According to PBEsol on HSE06 geometries, Os on Al's site in wurtzite AlN (P63mc) (charge -2, spin 3/2, about C3v symmetry, nucleus: Al with 4 N at 1.87 to 1.90 Å, 5.22 Å from the atom with the most spin, mean of 6 alike) (remark: the isotropic part lacks core polarization) has a ²⁷Al isotropic hyperfine coupling constant of 3.81 MHz and a b(²⁷Al) = (A$_{∥}$ − A$_{iso}$)/2 of 0.29 MHz.
According to HSE06 on r2SCAN geometries, a Ga atom (neighbours O at 1.92, 1.93, 1.98 and 2.06 Å; H at 1.66 Å; nearest metal Zn at 2.88 Å; 1.66 Å from the defect) at an O vacancy holding one H (charge +1; as H on metal; the missing O was bonded to 1 In, 1 Ga and 1 Zn; nearest metals Zn at 2.0 Å, Ga at 2.0 Å, In at 2.9 Å, Ga at 3.1 Å and Ga at 3.2 Å) in amorphous phase of In-Ga-Zn-O with 1:2:1 cation stoichiometry (remark: such values missed their lab check; a learned potential made the glass) has a C_Q(⁷¹Ga) of -10.5 MHz and an EFG tensor asymmetry of 0.36.
According to RPBE on rescaled r2SCAN geometries, one helium atom introduced into the amorphous Ti$_{35}$Si$_{22}$N$_{43}$ structure (in one cell, at the most stable site, with nearby atoms N 2.62, N 2.73, Si 2.91, Ti 3.01, Ti 3.07, Ti 3.52, Ti 3.65 Å away, without zero-point energy) (remark: not checked against measurements; a lowest site has an imaginary mode, so a lower one may exist; a learned potential made the glass) has a minimum solution energy per He atom, referenced to gaseous He of 0.27 eV.
At the HSE06 on r2SCAN geometries level, an O atom (bonded to 1 In and 2 Zn; to 2 In and 2 Zn without the defect; 3.49 Å from the defect) at an O vacancy with one H 3.2 Å away (charge -1; as H on metal; the missing O was bonded to 1 In, 1 Ga and 1 Zn; the metals nearest to the vacant site are In at 1.7 Å, In at 2.0 Å, In at 2.3 Å, Zn at 2.3 Å and Zn at 3.7 Å) in amorphous In-Ga-Zn oxide (In:Ga:Zn = 5:1:6) (remark: such values missed their lab check; a learned potential made the glass; the structure isn't a minimum in HSE06; metals trap two of the electrons, and in HSE06 such forms are almost never as stable as charge +1) shows a C_Q (e²qQ/h) of ¹⁷O of 2.91 MHz.
At the r2SCAN meta-GGA level, the (10-10) surface of Ni2Al3 (P-3m1) (D513 structure, 17.3 Å slab, relaxed in the 1×1 cell, cut between atomic planes 1.16 Å apart, with Al outermost on one side and Ni and Al on the other, on the side cut with Al outermost, for the Ni atom 1.05 Å below the outermost atom) shows an outward relaxation relative to the bulk-terminated position of 0.04 angstrom, a lateral displacement relative to the bulk-terminated position of 0.04 angstrom, a partial charge from Bader analysis of -2.82 e and a closest Ni-Al contact of 2.289 angstrom.
At the ωB97M-V//ωB97X-D3(BJ) level, the reactant complex of the gas-phase insertion MoCp2Cl2 + SiH2 → Mo(SiH2Cl)Cp2Cl (singlet) (remark: not checked against measurements) shows a 298 K enthalpy referenced to the isolated reactants of -103.2 kJ/mol.
At the ωB97M-V/SMD//B3LYP-D4 level, the aqueous cleavage of the Ga-P bond of Ga(OH)2(H2O)-PH2 (a cluster model of GaP) by HF (no further explicit waters, etchant at 1 mol/L, a path on which the metal first binds the new group) (remark: this method missed its lab check; includes the metal's uptake of water; the metal may hold too few waters) shows a relative electronic energy of TS3 (Ga-P scission, separated reactants set to zero) of -58.2 kJ/mol.
At the r2SCAN+rVV10 level, a single Ta adatom on Cu(110) under 3% of biaxial tension shows a minimum adatom–Cu distance at the TS of the lowest-barrier hop of 2.43 angstrom, a transition-state height above the clean surface's topmost atom, for the lowest-barrier hop of 0.95 angstrom, a Bader charge at the transition state for the most favourable hop of 0.79 e and an absolute value of the Hirshfeld-projected spin moment on the adatom, easiest-hop TS of 1.03 μ_B.